Simulation summary

amorphous In-Ga-O with In:Ga = 1:1, O atom (neighbours In at 2.22 Å (which has 5 O), In at 2.24 Å (5 O), Ga at 2.24 Å (5 O), In at 2.30 Å (5 O); 2.42 Å from the defect) at an O vacancy (charge +2; the missing O was bonded to 2 In and 1 Ga; nearest metals In at 1.9 Å, In at 2.3 Å, Ga at 2.6 Å, Ga at 3.1 Å and In at 3.2 Å) by LAK on r2SCAN geometries (remark: such values missed their lab check; a learned potential made the glass) → C_Q (e²qQ/h) of ¹⁷O -3.15 MHz, quadrupolar asymmetry parameter η_Q 0.73
wurtzite GaN (P63mc), Pt on Ga's site, charge -1, 2 unpaired electrons, no free-carrier scattering, 1e20 defects/cm³ by HSE06 (partly with r2SCAN force constants) + T-matrix and Boltzmann transport (remark: the same calculation in r2SCAN missed its lab check on dopants that give free carriers; the defect's scattering is probably a little low; leaves out scattering by the defect's spin or reorientation) → mean phonon scattering rate at 1 THz due solely to defect-induced IFC changes 4.2 ns⁻¹, mean phonon scattering rate at 1.5 THz due solely to defect-induced IFC changes 74 ns⁻¹, mean phonon scattering rate at 2 THz due solely to defect-induced IFC changes 380 ns⁻¹, mean phonon scattering rate at 3 THz due solely to defect-induced IFC changes 64 ns⁻¹, mean phonon scattering rate at 4 THz due solely to defect-induced IFC changes 76 ns⁻¹, mean phonon scattering rate at 6 THz due solely to defect-induced IFC changes 64 ns⁻¹
fcc Pt, diffusion of the Re_Pt-Va_Pt complex, path: the lowest for long-range travel by DFT (PBEsol) (remark: this method missed its lab check) → ΔP_min, lowest principal value of the transition-state elastic dipole tensor less the orientational average of the ground-state one (P > 0 for expansion) -0.1 eV, ΔP_2 (ΔP_1 ≤ ΔP_2 ≤ ΔP_3), principal values of the saddle-point elastic dipole minus the orientation-averaged ground-state dipole, positive = expansive 6.1 eV, largest principal value of the saddle-point elastic dipole tensor relative to the orientationally averaged ground-state dipole tensor (positive for lattice expansion) 15.0 eV
w-AlN, (Sc_Al + B_Al) complex, charge 0, C1 symmetry, local vibrational mode: the highest of 2, mainly a stretch of N-B, in a phonon gap by RPBE at r2SCAN's lattice (remark: its lab check passed, but had no case like this) → harmonic vibrational wavenumber 621 cm-1
clean TiN(100), reaction AlCl3 → AlCl2* + Cl* (dissociative adsorption), 1.16 nm² cell by RPBE//r2SCAN+rVV10 (remark: r2SCAN+rVV10 missed its lab check on barriers) → ΔE_TS with reactants at infinite separation as reference -0.14 eV, energy barrier of the reverse step 0.48 eV
bare Cu(100) surface, surface Cu atom (bonded to 8 Cu, and to C of the adsorbate; level with the adsorbate-free surface's top heavy atom; one of 4 alike) beside reacted Mo(CO)6 (split into C5MoO5 (on Cu) and CO (on Cu)), coverage 0.99 per nm² by RPBE ΔSCF on r2SCAN+rVV10 geometries (remark: its lab check passed, but had no case like this; other products may be lower) → Cu 2p3/2 core-level binding energy (CLBE, Fermi-level reference, aligned to one measured peak) 932.89 eV, Cu 2p3/2 core-level shift with respect to the substrate line 0.08 eV
amorphous multicomponent oxide with In, Ga and Zn cations in a mole ratio of 10:1:1, O atom (bonded to 2 In and 2 Zn; 2.64 Å from the defect) at an O vacancy (charge +2; the missing O was bonded to 2 In and 1 Zn; nearest metals Zn at 1.9 Å, In at 2.2 Å, In at 2.3 Å, In at 3.2 Å and In at 3.5 Å) by r2SCAN meta-GGA (remark: such values missed their lab check; a learned potential made the glass) → C_Q (e²qQ/h) of ¹⁷O 3.13 MHz, quadrupolar asymmetry parameter η_Q 0.82
amorphous SiO₂ with an amorphous Al₂O₃ overlayer, O atom (bonded to 3 Al at 1.73 to 1.88 Å; 3.7 Å from the defect's centre; 5.4 Å into the amorphous Al2O3 from the other interface) at an O vacancy (charge 0; 4.4 Å into the amorphous Al2O3 from the interface) in a stack by HSE06 hybrid DFT (remark: one small model of the interface; includes a wider rearrangement of the stack; atoms move off their sites) → IAO partial charge on O in the ground state -0.90 e
zinc blende GaAs (F-43m), (O_As + Ga_As) complex, charge 0, spin 1/2, about C1 symmetry, nucleus: As with 4 Ga at 2.46 to 2.52 Å, 3.77 Å from the atom with the most spin by PBEsol on HSE06 geometries (remark: the isotropic part lacks core polarization; in a test radical the isotropic part was over 25% off the all-electron value) → isotropic part of the ⁷⁵As hyperfine interaction 56.3 MHz, b(⁷⁵As) (anisotropic hf term, A∥ = a + 2b) 25.2 MHz
HfO₂/SiO₂/strained-Si₀.₇₅Ge₀.₂₅(001) stack (Si in-plane lattice parameter), Si atom (bonded to 1 O at 1.64 Å, 1 S at 2.03 Å and 2 Ge at 2.43 to 2.44 Å; bonded to the added S; at the Si0.75Ge0.25/SiO2 interface at the channel's lower face) at a Si dangling bond (backed by two Ge and one O) with added S (charge -1; 0.9 Å into the amorphous SiO2 from the Si0.75Ge0.25/SiO2 interface at the channel's lower face) in a stack by r2SCAN ΔSCF on HSE06 geometries (remark: atoms' shifts narrowly missed their lab check; one small model of the interface; the alloy is an ordered stand-in; the frozen core made Si's shifts 12% too large in test molecules) → Si 2p core-level shift relative to the same atom in the defect-free structure -0.34 eV
a shorted capacitor of wurtzite Al0.67Sc0.33N (0001) between Ti-ended TiN(111) electrodes, 8 cation planes thick, ordered alloy with zigzag chains of the rarer cation, rock-salt TiN strained to fit the film, abrupt single-domain model, with 1 N removed and 1 O added for each outermost cation at its top interface, polarized toward the top interface by RPBE on r2SCAN+rVV10 geometries (remark: the same calculation in HSE06 missed its lab check; the electrode is strained by up to 5.6%; a band edge is near the Fermi level in r2SCAN+rVV10, so carriers may spill into the film) → φ_Bn at the interface where P points from the electrode into the film 0.39 eV, Φ_n (P pointing toward the interface) 0.02 eV, hole barrier Φ_h at the interface with negative bound polarization charge 2.38 eV, Schottky barrier for holes Φ_Bp (P toward the contact) 2.75 eV
deposition of MoSi₂(s) from MoCl₄(g) and 10 SiH₂Cl₂(g), releasing 8 SiHCl₃(g) and 6 H₂(g) by RPBE//rev-vdW-DF2 (remark: this method missed its lab check, putting depositions too far uphill) → electronic contribution to the reaction energy -3.59 eV, reaction free energy at 200 °C with each gas at 1 bar -4.60 eV, reaction free energy at 300 °C with each gas at 1 bar -4.77 eV, reaction free energy at 400 °C with each gas at 1 bar -4.95 eV
Hf-doped wurtzite AlN with Hf on 6.25% of cation sites and charge-compensating vacancies on 2.08% of cation sites, (0001) film at 0% biaxial strain, one quasi-random Al44Hf3N48 cell, lowest unconstrained path found for polarization reversal in 48 formula units by r2SCAN meta-GGA (remark: not checked against measurements) → polarization switching barrier 77.2 meV per formula unit
elementary step cyclo[C(CH₂CH₃)(SiI₃)CHCHCHCH]* → cyclo[C(CH₂CH₃)(SiI₂)CHCHCHCH]* + I* on NiSi(010) with mixed Ni/Si termination (lattice setting b < a < c) by RPBE//rev-vdW-DF2 (remark: not checked against measurements; may include a sideways shift of the top layer, which this method favours) → reaction energy with each species adsorbed separately -1.33 eV
solid Fe(C6H6O)(CO)3 (C6H6O has SMILES C=c1ccoc1=C), molecular crystal, space group P2/c, 4 formula units per primitive cell by rev-vdW-DF2 (remark: this method missed its lab check on differences between like compounds; probably too high, as the crystal has no thermal expansion or disorder) → entropy change from crystal to vapour at 298 K and a pressure of 1 bar 203 J/(mol K)
OH-terminated SiO₂(101) (α-cristobalite, single silanols, 4.9 OH nm⁻²), etch step (*NH)SiF2(CH3) + HF(g) + NH3(g) → *NH2 + NH3(g) + SiF3(CH3)(g) (HF breaking the last Si-N back bond, with NH3 as the proton's relay), 1.63 nm² cell by rev-vdW-DF2//r2SCAN+rVV10 (remark: r2SCAN+rVV10 missed its lab check on barriers; a lower path may exist) → saddle-point energy relative to the separated-reactant asymptote -1.05 eV, reverse activation barrier measured from an intermediate state 0.26 eV
the gas-phase dissociative electron attachment e⁻ + SbCl2(NHtBu) → SbCl2 + NHtBu⁻ by B2GP-PLYP-D3(BJ)//ωB97X-D3(BJ) (remark: not checked against measurements) → minimum energy thermochemically required for the reaction at 0 K 2.02 eV
zircon-type HfSiO₄, Bi_Hf, charge 0, spin 1/2, about D2d symmetry, nucleus: Hf with 8 O at 2.09 to 2.26 Å, 6.6 Å from the atom with the most spin, mean of 4 alike by PBEsol on HSE06 geometries → local spin population from Voronoi analysis 0.001 electrons
single quintuple layer of GaInTe₃ in the α-In₂Se₃ type with Te-Ga-Te-In-Te atomic sheets from the bottom, relaxed from a polar start, fourfold metal below and sixfold above by PBEsol in Quantum ESPRESSO on VASP's geometries (remark: not checked against measurements) → vertical electric polarisation P_2D (upwards taken as positive) -7.92 pC/m
rutile SnO₂, Ag_Sn, charge 0, spin 1/2, about C2h symmetry, nucleus: O with 2 Sn at 2.02 Å and 1 Ag at 2.17 Å, 2.17 Å from the atom with the most spin, mean of 2 alike by PBEsol on HSE06 geometries → ¹⁷O A_iso -58.9 MHz, A_dip(¹⁷O) (A∥ = A_iso + 2A_dip) -34.1 MHz, ¹⁷O NQCC 7.65 MHz, local spin population from Voronoi analysis 0.220 electrons
the aqueous cleavage of the In-O bond of InCl2(H2O)-OIn(OH)2(H2O) (a cluster model of In2O3) by HF2⁻, 3 further explicit waters, etchant at 1 mol/L, a path on which the metal first binds the new group by r2SCAN-D4/SMD//B3LYP-D4 (remark: this method missed its lab check; includes the metal's uptake of water; the metal may hold too few waters; forms with a further bridge, which can be much lower, were left out) → free energy of intermediate 3 with respect to the isolated reactants at 25 °C (bond not yet cleaved, metal bearing a new group other than water) -60.6 kJ/mol, G_TS4 − ΣG(isolated reactants) at 25 °C (cleavage of the In–O bond and transfer of H) -57.3 kJ/mol, Gibbs energy ΔG of the post-reactive complex relative to the reactants at infinite separation (25 °C) -62.6 kJ/mol
interstitial C near the SiO₂/4H-SiC interfaces on both polar faces (model 3), 3.6 Å into the 4H-SiC from interface 2, the C face, (000-1), of 4H-SiC against SiO2, bonded to 1 C + 3 Si at charge +2, bonded to 1 C + 3 Si at charge -2 by r2SCAN meta-GGA (remark: one site in one model; the same calculation in HSE06 missed its lab check) → effective U for charge state +1 0.74 eV
Pt(PF₃) adsorbed on Si-terminated PtSi(011) (axes b < a < c) precovered with 10.1 Si per nm², 1.58 nm² cell by optB88-vdW//rev-vdW-DF2 (remark: the same calculation in rev-vdW-DF2 missed its lab check on clean surfaces) → ΔE_form (ref. Pt(s), HF(g), PH₃(g), H₂(g)) -3.75 eV, shift in adsorption energy vs. the clean surface (positive if weaker) -0.85 eV
cubic RuSi (Pm-3m), vacancy-mediated migration of Ta, on Ru's site, paired with a vacancy of Ru by r2SCAN meta-GGA → tantalum Bader net charge in the minimum-energy state 0.79 e, μ(Ta) in the lowest-energy state 0 μB, defect relaxation volume in the ground state 0.3 Å³, d_min(Ta-Si) in the lowest-energy configuration 2.55 Å, d_min(Ta-Ru) in the lowest-energy configuration 2.95 Å
(2×1) reconstruction of clean Ge(001), band of the symmetric Ge-H stretch of GeH3 bonded to Ge (one mode per cell) at the reacting site after the step GeH4(g) → GeH3* + H* (at the two atoms of one dimer (bare Ge and bare Ge)), 2.6 nm² cell by DFT (PBEsol) (remark: the product may have lower forms) → average length of the stretching bonds 1.537 Å
F adsorbed on clean Ir(100), coverage 3.4 nm⁻², reaction F(g) → F(surface), 1.18 nm² cell by rev-vdW-DF2//r2SCAN+rVV10 (remark: r2SCAN+rVV10 missed its lab check) → coverage-averaged reaction energy, 0 → this coverage -3.93 eV
HfZrO₄ (Pc), (Va_O + Mg_Hf) complex, polar orthorhombic phase, Hf and Zr in alternate (001) planes, charge +1, spin 1/2, on the O site with 2 Hf and 1 Zr at a mean 2.11 Å, about C1 symmetry, nucleus: O with 2 Zr at 2.15 to 2.26 Å and 1 Mg at 2.21 Å, with the most spin by HSE06 hybrid DFT (remark: this charge is never the stable one) → ¹⁷O A_iso -46.3 MHz, A_dip(¹⁷O) (A∥ = A_iso + 2A_dip) -124 MHz, ¹⁷O NQCC -14.2 MHz, electric field gradient asymmetry parameter 0.08, local spin population from Voronoi analysis 0.833 electrons, site-projected net spin of s character (PAW sphere) 0.012 electrons
bare Ag(111), Al atom (in C2H6Al; bonded to 2 C, and to 3 Ag of the surface) of the adsorbed product of the step AlMe3 → AlMe2* + Me*, coverage 0.87 per nm² by r2SCAN ΔSCF on r2SCAN+rVV10 geometries (remark: not checked against measurements; the product may have lower forms) → core-level Al 2p3/2 binding-energy shift (relative to Al bonded to 3 C in gaseous AlMe3, after adding the adsorbate-free surface's work function) -2.16 eV, initial-state part of the Al 2p3/2 shift (relative to Al bonded to 3 C in gaseous AlMe3, after adding the adsorbate-free surface's work function) 1.08 eV, final-state (screening) part of the Al 2p3/2 shift (relative to Al bonded to 3 C in gaseous AlMe3, after adding the adsorbate-free surface's work function) -3.24 eV
HfO2 on Si(001), Si atom (bonded to 4 Si at 2.34 to 2.62 Å; 0.6 Å from the defect's centre; 4.2 Å into the Si from the interface) at a Si vacancy (charge 0; 4.6 Å into the Si from the interface) in a stack by r2SCAN ΔSCF on HSE06 geometries (remark: atoms' shifts narrowly missed their lab check; one small model of the interface; atoms move off their sites; the defect has rebonded away from its first site; the frozen core made Si's shifts 12% too large in test molecules) → Si 2p BE shift (zero at the mean line inside defect-free Si) 0.36 eV
Si₂H₆(a) → SiH₃SiH₂(a) + H(a) on Si-terminated CoSi₂(111) predosed to a coverage of 9.9 Cl atoms/nm², 1.12 nm² cell by RPBE//rev-vdW-DF2 (remark: the layer has a lower arrangement that the search missed; the surface itself rearranges; the layer rearranges into a higher form than its reference, and a lower one may exist; may include a further rebuilding of the surface; a lower path may have been missed) → saddle-point energy with respect to the gaseous reactant 2.87 eV
In₂O₃ monolayer (α-In₂Se₃ prototype), in a form with sixfold metals and the middle anion centred (AbCaB), on its own relaxed lattice by r2SCAN+rVV10 (remark: not checked against measurements; the polar form has no barrier to reversal) → energy difference ΔE with respect to the polar phase -398.21 meV per 5-atom cell
amorphous Ga-Zn-O with Ga:Zn = 1:1, Zn atom (neighbours O at 1.97, 2.00 and 2.00 Å; H at 1.57 Å; nearest metal Ga at 2.70 Å; 1.57 Å from the defect) at an O vacancy holding one H (charge -1; as H on metal; the missing O was bonded to 1 Ga and 3 Zn; nearest metals Zn at 1.7 Å, Ga at 1.7 Å, Zn at 1.8 Å, Zn at 2.1 Å and Zn at 3.7 Å) by LAK on r2SCAN geometries (remark: such values missed their lab check; a learned potential made the glass; it may ionize in a larger cell; metals trap two of the electrons) → ⁶⁷Zn quadrupolar coupling constant C_Q 31.2 MHz, quadrupolar asymmetry parameter η_Q 0.70